First-principles data

The S_N defect (next to 1 Hf, 3 Nb and 2 Zr) in HfZrNb₂N₄ (P1̄, no. 2) (sublattice concentration 1/16) was studied in SevenNet-0 (machine-learned potential), where its substitution energy equals 1.64 eV. Within GGA-PBEsol, KZnP (P6₃/mmc, no. 194) is found to have a heat of formation of -0.45 eV atom⁻¹. Mo₄C₃ (R3m, no. 160) was studied in LDA (remark: doubtful: it includes the strain energy of another functional's geometry), where its heat of formation equals 0.01 eV atom⁻¹. The (100) surface of K3OBr (P4/mbm) (14.5 Å film) was studied in HSE, where its electron affinity equals 0.71 eV. Within LDA, the neutral Inᵢ defect in InGaP₂ (Cm, no. 8) (32 atoms per supercell, pure elements as reference) (remark: doubtful: it includes the strain energy of another functional's geometry) is found to have a defect formation energy of 3.17 eV. Ca₅Zn₄Ga(101) surface (P4/mmm, no. 123) (film thickness 7.1 Å) was studied in r²SCAN, where its work function Φ equals 3.12 eV. A film with its surfaces parallel to the (100) planes of Pd₇Cu₅ (~7 Å slab cut parallel to {10-10} of the hexagonal parent structure, with Li occupying the outermost Cu sites) was studied in MGGAC, where its density of electronic states g(E) within roughly 0.2 eV on either side of the Fermi level equals 1.150 states/eV per atom. Within GAM, In₂Sn₅(100) surface (Immm, no. 71) (film thickness 8.4 Å) is found to have a work function Φ of 3.90 eV. Within r²SCAN, NpCu₂Ge₂ (I4/mmm, no. 139) is found to have a net spin moment of 0.79 μB/atom. Within vdW-DF2, Br substituting for O (next to 3 V) in CaV2O5 (P21/m) (1 in 20) is found to have a total spin moment per cell of 0.998 μB and a largest atomic spin magnetic moment of 1.508 μB. Within r²SCAN, neutral antisite vanadium on the gold sublattice in V₅Au (Cmmm, no. 65) (24-atom simulation cell) is found to have a mean outward relaxation of the nearest neighbours around the defect of -0.050 Å and a maximum displacement of a host atom from its unrelaxed position of 0.113 Å. Within r²SCAN, Mg₂Cd₄SeS₄Te (Cm, no. 8) is found to have a mean atomic volume of 26.6 A^3/atom. The Bi_Ge defect in ZrGeO₄ (zirconium germanate) (C2/c, no. 15) (sublattice concentration 1/4) was studied in MACE-MPA-0 (machine-learned potential), where its substitution energy equals 3.14 eV. Within r²SCAN, Zr₆AgGa (Pm3̄, no. 200) is found to have a density of electronic states g(E) within roughly 0.4 eV on either side of the Fermi level of 0.904 states/eV per atom. Within GGA-PBEsol, NiPS (Pca2₁, no. 29) is found to have a density of electronic states g(E) within roughly 0.4 eV on either side of the Fermi level of 0.561 states/eV per atom, a G_VRH of 69.66 GPa, a polycrystalline Young's modulus (Hill) of 179.2 GPa, a Hill-averaged Poisson ratio of 0.287, a longitudinal sound velocity v_l (polycrystalline) of 6.851 km/s and a polycrystalline shear wave velocity of 3.747 km/s. HfZrCuSi₄(001) surface (Cmcm, no. 63) (film thickness 7.3 Å) was studied in HSE, where its work function Φ equals 4.33 eV.